First-principles data

low-density amorphous structure of InGaZnO$_4$ at 5.24 grams per cubic centimetre, O atom (bonded to 2 In, 1 Ga and 1 Zn; 2.76 Å from the defect) at interstitial H (charge +1; as a hydroxyl; nearest metals In at 2.4 Å, In at 2.6 Å, Ga at 2.9 Å, Ga at 3.0 Å and Zn at 3.2 Å) / DFT-r2SCAN (remark: such values missed their lab check; a learned potential made the glass) / quadrupole coupling C_Q of ¹⁷O: -3.94 MHz / field-gradient asymmetry η: 0.64